Computed values

When the hydrogen–lanthanum complex (H_{i}–La_{Zr}) in HfZrO4 in #7 (polar orthorhombic phase, Hf and Zr in alternate (001) planes, charge -1, spin 1/2, about C1 symmetry, nucleus: Hf with 7 O at 2.06 to 2.23 Å, 3.37 Å from the atom with the most spin) is calculated with DFT-HSE06 (remark: hardly checked against measurements for such a metal; this charge is never the stable one; the isotropic part lacks core polarization), the isotropic hyperfine coupling constant of ¹⁷⁷Hf is 22.7 MHz and the ¹⁷⁷Hf anisotropic hyperfine parameter b (A∥ = a + 2b) is -0.86 MHz.